Calculated properties

formula; symmetry; case; functional; remark; result
hydroxylated α-cristobalite SiO₂(101) (single silanols, 4.9 OH/nm²); -; "surface O atom (bonded to Si, and to Zr of the adsorbate; 0.4 Å below the adsorbate-free surface's top heavy atom) beside the adsorbed product of the step O-Zr(NMe2)3* + H → O-Zr(NMe2)2(NMeCH2)* + H2 (earlier: Zr(NMe2)4 binds at O-H and loses NMe2 as HNMe2), adsorbed at an areal density of 0.61/nm²"; HSE06 ΔSCF on r2SCAN+rVV10 geometries; "its lab check passed, but had no case like this; the product may have lower forms"; "core-level O 1s binding energy (from the vacuum level of the adsorbate-free surface, calibrated to one measured line) 536.13 eV; core-level O 1s binding-energy shift (relative to the substrate's own line) -1.82 eV"
aqueous [Ag(C2H4NO2)(OH)]⁻; -; "linear, singlet, ligand bound by 1 amine N; ligand, in any protonation state: glycinate"; B3LYP-D4/C-PCM with no outer waters; -; "O-H bond length of the most positive H 0.968 Å; zero-point energy 213.0 kJ/mol; coordination number of Ag 2"
amorphous In-Ga oxide (In:Ga = 1:5); -; "Ga atom (bonded to 5 O; 3.90 Å from the defect) at interstitial H (charge -1; as H on metal; nearest metals Ga at 1.5 Å, Ga at 2.2 Å, Ga at 2.6 Å, Ga at 3.2 Å and Ga at 3.3 Å)"; HSE06 on r2SCAN geometries; "such values missed their lab check; a learned potential made the glass; usually not the lowest form at this charge"; quadrupole coupling C_Q of ⁷¹Ga 15.8 MHz
acetic acid adsorbed on bare tetragonal SrTiO3(001), TiO2-ended; -; non-dissociative adsorption, θ = 0.83 nm⁻²; rev-vdW-DF2//r2SCAN+rVV10; "the real surface's reconstruction is left out; at best metastable, as a reacted form is lower in r2SCAN+rVV10"; adsorption energy (negative if bound) -1.00 eV
HfCp(NMe2)3 adsorbed on Si0.5Ge0.5(100), with OH on each dimer's Si and H on its Ge, on alternate sides of the row; -; non-dissociative adsorption, θ = 0.82 nm⁻²; r2SCAN+rVV10; one random arrangement of the alloy; "shortest bond from adsorbate Hf to surface H 2.76 Å; shortest hydrogen bond (O-H···N, from the surface's H to the acceptor) 1.58 Å; largest change in Hf-N bond length on adsorption 0.072 Å; largest change in C-N bond length on adsorption 0.018 Å; largest change in Hf-C bond length on adsorption -0.012 Å"
diamond cubic elemental silicon; -; complex of Al at a substitutional site and an O interstitial defect (Al_{Si}–Oᵢ), spin state with total moment 0 μB for defect charge +1 and 1 μB for defect charge 0; r²SCAN; "one charge is never the lowest (negative U); one charge would lose its carrier to a band"; "mass-weighted displacement ΔQ between the charge states (+1/0) 6.86 amu^½ Å; largest displacement of an atom between the charge states (+1/0) 0.69 Å"
HfZrO4; Pc; Mn on Hf's site, polar orthorhombic phase, Hf and Zr in alternate (001) planes, charge 0, spin 3/2, about C1 symmetry, nucleus: O with 1 Mn at 1.92 Å, 1 Hf at 2.23 Å and 1 Zr at 2.24 Å, 1.92 Å from the atom with the most spin; HSE06; -; net p spin on the atom (in its PAW sphere) -0.016 electrons
bare Ta(110); -; "N atom (in H3N2; bonded to 2 H and N, and to Ta of the surface) of the adsorbed product of the step N2H4 → NHNH2* + H* (N2H4 dissociates at a bond to H), coverage 0.81 per nm²"; r2SCAN ΔSCF on r2SCAN+rVV10 geometries; "not checked against measurements; the product may have lower forms"; "core-level N 1s binding-energy shift (relative to N bonded to 2 H and N in gaseous N2H4, after adding the adsorbate-free surface's work function) -0.57 eV; initial-state part of the N 1s shift (relative to N bonded to 2 H and N in gaseous N2H4, after adding the adsorbate-free surface's work function) 3.17 eV; final-state (screening) part of the N 1s shift (relative to N bonded to 2 H and N in gaseous N2H4, after adding the adsorbate-free surface's work function) -3.74 eV"
NH₃-assisted hydrolysis of the Si–N bond in the silicon nitride cluster model Si(NH₂)₂(OH)-N(SiH₃)₂ in aqueous solution; -; associative alternative to the lowest reaction path identified, at 1 M etchant with 3 more explicit waters; PBE0-D3(BJ)/SMD//B3LYP-D4; "this method missed its lab check; ωB97M-V's Si-N barriers are far below those from measured etch rates"; Gibbs energy barrier at 25 °C (largest rise from the reactants or any minimum reached first) 84.2 kJ/mol
amorphous In-Ga-Zn-O (In:Ga:Zn = 5:1:3); -; "O atom (bonded to 3 In and 1 Zn; 3.73 Å from the defect) at interstitial H (charge -1; as a hydroxyl; nearest metals In at 2.3 Å, Zn at 2.5 Å, In at 2.5 Å, In at 2.7 Å and Zn at 3.0 Å)"; LAK on r2SCAN geometries; "such values missed their lab check; a learned potential made the glass; metals trap two of the electrons, and in HSE06 such forms are almost never as stable as charge +1; includes a lasting rearrangement of the glass"; quadrupole coupling C_Q of ¹⁷O 4.46 MHz
amorphous gallium zinc oxide with an atomic Ga:Zn ratio of 2:1; -; "O atom (bonded to 1 Ga and 2 Zn; 3.33 Å from the defect) at interstitial H (charge -1; as a hydroxyl; nearest metals Ga at 2.4 Å, Zn at 2.5 Å, Ga at 2.7 Å, Zn at 2.8 Å and Ga at 2.9 Å)"; r²SCAN; "such values missed their lab check; a learned potential made the glass; metals trap two of the electrons; includes a lasting rearrangement of the glass"; "quadrupole coupling C_Q of ¹⁷O 4.39 MHz; field-gradient asymmetry η 0.75"
wurtzite gallium mononitride; P6₃mc; complex of Ga-site Mn and a H interstitial defect (Mn_{Ga}–Hᵢ), spin state with total moment 4 μB for defect charge +1 and 5 μB for defect charge 0; HSE06; -; "transition level above valence band (+1/0) 1.10 eV; transition level below conduction band (+1/0) 2.12 eV"
wurtzite ZnO alloyed with Ca at 25% of the cation sites; -; (0001) film, equibiaxial strain -2%, one SQS realization, cell contents Zn₃₆Ca₁₂O₄₈; r2SCAN+rVV10; not checked against measurements; "static permittivity perpendicular to c (at fixed strain) 8.19; static permittivity along c (at fixed strain) 9.40"
reaction Ru(C2H5)Cp(CO)2* → Ru(C2H5)(CO)2* + (Cp)* on Ru(10-15) precovered with 1.8 (Cp) per nm²; -; cell cross-section 1.69 nm^2; harmonic transition-state theory on optB88-vdW//rev-vdW-DF2; "the same calculation in rev-vdW-DF2 missed its lab check on clean surfaces' barriers; the barrier may be far too high, as the path may not begin at the reactant's lowest pose; DFT didn't follow the whole path; may be too fast, as any rise to the separated fragments isn't counted"; "log10 of the forward rate constant in s⁻¹ (200 °C) -3.2; log10 of the forward rate constant in s⁻¹ (300 °C) -0.7; log10 of the forward rate constant in s⁻¹ (400 °C) 1.1; log10 of the reaction probability per collision from the gas (300 °C, if the layer doesn't block it) 0.0"
Hf(NH₂)Br₂ on Hf/N-terminated HfN(100); -; -; r2SCAN+rVV10//rev-vdW-DF2; the same calculation in rev-vdW-DF2 missed its lab check; formation energy (against Hf(s), HBr(g), NH3(g) and H2(g)) -6.68 eV
amorphous MgSiO3; -; one triplet O2 molecule; r2SCAN on r2SCAN+rVV10 geometries; "not checked against measurements; a learned potential made the glass; the search can miss sites where the gas takes an electron or reacts; in some cells a lower path may be missing, or counted from a lower form of the glass, or the gas is partly an ion, which semilocal DFT favours"; "barrier to permeation (highest point of the easiest path through the glass, relative to the free gas, median over 5 cells) 2.91 eV; barrier to diffusion (highest point of the easiest path through the glass, relative to the lowest site, median over 5 cells) 2.35 eV"